According to PET-MAD-S 1.6 (machine-learned potential), Cd<sub>2</sub>In<sub>3</sub>GaS<sub>8</sub> (space group C2) has a mean atomic volume of 25.3 Å3/atom. According to DFT (PBEsol), the (100) surface of AgAl4 (space group C2/m) (8.2 Å film) has an avg. NN distance r<sub>NN</sub> of 2.734 Å, a slab thickness between the outermost nuclei of 7.080 Å and a smallest interatomic separation of 2.723 Å. At the DFT (PBEsol) level, CsCl-type HfCo(1 1 0) surface (6.6 Å film) shows an avg. NN distance r<sub>NN</sub> of 2.604 Å, a slab thickness between the outermost nuclei of 4.435 Å and a smallest interatomic separation of 2.506 Å. At the DFT (PBE) level, MoNbSi$_{6}$Ta (space group P2) shows a lattice parameter a of 4.735 Å, a unit cell dimension b of 6.567 Å and a lattice parameter c of 4.772 Å.